Simulation summary

## Ni4AlGeO8 (space group #160)
r²SCAN+U results
formation energy: -1.70 eV/atom

## KPd6TiS8 (space group #200)
DFT (r2SCAN) results
formation energy: -0.71 eV/atom